Simulation summary

Formula, Case, Theory, Remark, ΔE_ads before reaction (negative if bound) [eV], "Reaction energy ΔE, separated reactants → product [eV]"
otherwise hydrogen-covered silicon (001)-(2×1) surface with SB steps in the rebonded configuration, "reaction Si2Cl6(g) → Si2Cl5* + Cl* (dissociative adsorption) at two neighbouring rebonded atoms at a step's foot (bare Si and bare Si), 4.73 nm² surface cell", r2SCAN+rVV10, not checked against measurements, -1.27, -2.85